Calculated properties

DFT-HSE06 gives Na5Lu6AuS12 (space group C2) an energy of formation of -1.9 eV per atom.